α-Ga$_2$O$_3$ (space group R-3c), nitrogen-on-oxygen substitution
functional: r²SCAN with HSE06 band edges
remark: such peaks were too low in GaN; this method missed its lab check on levels
photoluminescence peak energy for radiative recombination of a conduction-band electron with the defect in charge state 0: 1.20 eV

orthorhombic PbZrO$_3$, calcium-on-lead substitution, Wyckoff letter h, multiplicity 4, 8-fold coordinated by O, mean bond length 2.73 Å
functional: r²SCAN with HSE06 band edges
remark: may be too deep; such peaks were too low in GaN
peak photon energy emitted if hole capture by the -2 charge state is radiative: 2.46 eV

4H-SiC, tantalum-on-carbon substitution, Wyckoff 2a site, 4-fold coordinated by Si, mean neighbour distance 1.89 Å
functional: r²SCAN with HSE06 band edges
remark: such peaks were too low in GaN
photoluminescence peak energy for radiative recombination of a conduction-band electron with the defect in charge state +2: 1.36 eV

zinc-blende AlP (space group F-43m), W on Al's site
functional: r²SCAN with HSE06 band edges
remark: such peaks were too low in GaN
peak photon energy emitted if hole capture by the 0 charge state is radiative: 1.57 eV

monoclinic ordered Sc$_{0.125}$Al$_{0.875}$N (space group Cm), silver-on-scandium substitution, alloy with an ordered atomic arrangement
functional: r²SCAN with HSE06 band edges + a polaron self-interaction correction
remark: such peaks were too low in GaN
photoluminescence peak energy for radiative recombination of a conduction-band electron with the defect in charge state -1: 1.81 eV

monoclinic ordered Hf$_{0.5}$Zr$_{0.5}$O$_2$ (space group P2$_1$), hydrogen-on-oxygen substitution, ordered alloy, 2a site coordinated by 2 Zr, 1 Hf and 1 O at an average distance of 2.21 Å
functional: r²SCAN with HSE06 band edges
remark: the carriers may be the host's own; a charge may not be stable; such peaks were too low in GaN; this method missed its lab check on levels
peak photon energy emitted if hole capture by the 0 charge state is radiative: 3.90 eV

diamond cubic Si, substitutional sodium atom
functional: r²SCAN with HSE06 band edges
remark: such peaks were too low in GaN
photoluminescence peak energy for radiative recombination of a conduction-band electron with the defect in charge state +1: 0.60 eV

wurtzite CdS (space group P6$_3$mc), tungsten in an interstitial position
functional: r²SCAN+rVV10 with HSE06 band edges
remark: a lower state may be missing; an unsure finite-size correction; a charge may not be stable; such peaks were too low in GaN
peak photon energy emitted if hole capture by the +2 charge state is radiative: 0.82 eV

zircon (ZrSiO$_4$), arsenic-on-silicon substitution
functional: r²SCAN with HSE06 band edges
remark: such peaks were too low in GaN; this method missed its lab check on levels
peak photon energy emitted if hole capture by the -1 charge state is radiative: 2.56 eV

h-BN (space group P63/mmc), Hf on B's site
functional: r²SCAN+rVV10 with HSE06 band edges
remark: such peaks were too low in GaN; this method missed its lab check on levels
peak photon energy emitted if hole capture by the 0 charge state is radiative: 2.98 eV

monoclinic HfO$_2$, silicon-on-hafnium substitution
functional: r²SCAN with HSE06 band edges
remark: such peaks were too low in GaN
peak photon energy emitted if hole capture by the -1 charge state is radiative: 2.45 eV

alpha-quartz GeO$_2$, arsenic-on-germanium substitution
functional: r²SCAN with HSE06 band edges
remark: such peaks were too low in GaN; this method missed its lab check on levels
peak photon energy emitted if hole capture by the -1 charge state is radiative: 1.66 eV